According to r2SCAN+rVV10, monoclinic Al₂HgPoTe₃ (Cm, No. 8) has a crystallographic density Dx of 6.13 g/cc, an energy relative to competing phases of 41 meV atom⁻¹ and a crystal binding energy relative to isolated atoms of 2.96 eV/atom.
At the r2SCAN+U level, rhombohedral ReFe₂MnO₆ (R3, No. 146) shows a crystallographic density Dx of 6.91 g/cc.
At the r2SCAN+rVV10 level, trigonal ErBr₃ (P3̄1m, No. 162) shows a crystallographic density Dx of 5.05 g/cc and an energy relative to competing phases of -266 meV atom⁻¹. Measurements on ErBr3 (FeCl3 type, R-3) find a density of 4.93 g/cm³.
According to vdW-DF3-opt2, tetragonal YOBr (P4/nmm, No. 129) has a crystallographic density Dx of 5.15 g/cc and an energy relative to competing phases of -100 meV atom⁻¹.
According to r2SCAN+rVV10, rhombohedral Zn₃TlPS₃ (R3m, No. 160) has a crystallographic density Dx of 5.13 g/cc, an energy relative to competing phases of 138 meV atom⁻¹ and a crystal binding energy relative to isolated atoms of 3.13 eV/atom.
At the DFT (r2SCAN) level, hexagonal Al₃ScC₃ (P6₃/mmc, No. 194) shows a crystallographic density Dx of 3.32 g/cc and a crystal binding energy relative to isolated atoms of 5.87 eV/atom.
According to DFT (r2SCAN), cubic WAlBa₂O₆ (Fm3̄m, No. 225) has a crystallographic density Dx of 7.73 g/cc, an energy relative to competing phases of 107 meV atom⁻¹, a crystal binding energy relative to isolated atoms of 6.19 eV/atom and a DOS(EF) of 0.20 per eV per atom.
According to r2SCAN+rVV10, FeOBr (P21/c) has a crystallographic density Dx of 4.06 g/cc, an energy relative to competing phases of 83 meV atom⁻¹ and a crystal binding energy relative to isolated atoms of 4.27 eV/atom.